First-principles data

formula  symmetry  case  functional  result
TaReTe4  P-6m2  -  LDA  density of states within about 0.2 eV of the Fermi level 0.812 states/eV per atom
PbCdSeTe  Amm2  at 4 GPa  SevenNet-l3i5 (machine-learned potential)  volume 28.1 Å³ per atom
NaSn3  Pm-3m  on the lattice of NaPb3  PBEsol  lowest optical phonon at the zone centre (negative if imaginary) -32.00 cm⁻¹
WVS2Se2  P3m1  -  PBE+D3(BJ)  density of states within about 0.4 eV of the Fermi level 0.311 states/eV per atom; spin polarisation near the Fermi level -21.59 %; largest spin moment on one atom 0.757 μB